Calculated properties

At the LDA level, O-deficient, Y-doped monoclinic HfO₂ (P21/c), 6.25% of cation sites holding Y and 1.56% of O sites empty for charge neutrality (clamped to the polar phase's (001) plane at 0% biaxial strain, in its own lowest orientation, one quasi-random Hf30Y2O63 cell) (remark: not checked against measurements) shows a minimum pseudocubic lattice parameter of 4.993 angstrom, a median of the three pseudocubic lattice parameters of 5.194 angstrom and a longest edge of the pseudocubic cell of 5.230 angstrom.

At the r2SCAN-D4/SMD//B3LYP-D4 level, the aqueous Ge(OH)₃-SnH₃ + OH⁻ reaction (Ge–Sn cleavage, GeSn cluster model) (3 further explicit waters, etchant at 1 mol/L, associative path) (remark: this method missed its lab check) shows an overall free-energy barrier ΔG‡ (25 °C, largest climb from the reactants or any earlier minimum) of 56.9 kJ mol⁻¹ and a log10 of the pseudo-first-order Eyring rate constant per bond in s⁻¹ at 25 °C and 1 mol/L etchant of 2.8.

According to r2SCAN+rVV10, AlMe2Cl adsorbed on diamond(111), with one H on each top C atom (coverage 1.14 per nm², intact) (remark: not checked against measurements; counts from the monomer, though the vapour can be largely dimers) has an adsorption energy (negative if bound) of -0.46 eV.

According to ωB97M-V/SMD//B3LYP-D4, the aqueous cleavage of the Si-N bond of Si(NH2)2F-NHSiH3 (a cluster model of silicon nitride) by HF with HCl (3 further explicit waters, etchant at 1 mol/L, its parts already together, associative path) (remark: this method missed its lab check; probably overstates the barrier, as another protonated group would leave first; ωB97M-V's Si-N barriers are far below those from measured etch rates) has an overall free-energy barrier ΔG‡ (25 °C, largest climb from the reactants or any earlier minimum) of 31.7 kJ mol⁻¹ and a lg(k/s⁻¹) per bond from Eyring theory at 25 °C and c(preassociated etchant) = 1 mol/L of 7.2.

At the rev-vdW-DF2 level, an ordered monolayer of the phosphonic acid C12H11O3P (R-PO(OH)2 → RPO3H* + ½ H2, R = biphenyl-4-yl) on Cu(111) (clean surface) (4.55 molecules per nm², 2 per cell) (remark: this kind of calculation missed its lab check) shows a monolayer thickness (top atom of the uncoated surface to top atom of the molecules, excluding H) of 11.5 angstrom.

According to HSE06 ΔSCF on r2SCAN geometries, a Zn atom (neighbours O at 1.93, 1.95, 1.97 and 2.16 Å; nearest metal Zn at 2.98 Å; 2.23 Å from the defect) at interstitial H (charge +1; as a hydroxyl; nearest metals Zn at 2.2 Å, Zn at 2.3 Å, In at 2.7 Å, In at 2.8 Å and Zn at 2.9 Å) in amorphous InZnO_x (In/Zn = 1/3) (remark: not checked against measurements; a learned potential made the glass; without the cell's charged background, about 0.2 eV higher per unit of positive charge) has a Zn 2p core-level shift (CLS) from the mean Zn binding energy in the pristine film of 0.12 eV.

According to r2SCAN+rVV10, magnesium-doped wurtzite ZnO (50% of cation sites) ((0001) film at +3% biaxial strain, one quasi-random Zn24Mg24O48 cell) has a cell volume per cation of 23.69 Å³, a lattice parameter ratio c/a of 1.462, a ū (cell-averaged internal parameter) of 0.4090 and an in-plane film stress, averaged over the two in-plane directions (tensile > 0) of 4.3 GPa.

At the scalar-relativistic PBE0 level, a neutral Zn atom interacting with a neutral Ru atom in vacuum (lowest electronic state found, head-on collision, by centre-of-mass energy) (remark: not checked against measurements) shows a distance of closest approach r0 at E = 1 eV of 1.967 angstrom, a distance of closest approach r0 at E = 3 eV of 1.807 angstrom, a distance of closest approach r0 at E = 10 eV of 1.578 angstrom, a distance of closest approach r0 at E = 30 eV of 1.335 angstrom, a distance of closest approach r0 at E = 100 eV of 1.064 angstrom and a distance of closest approach r0 at E = 300 eV of 0.829 angstrom.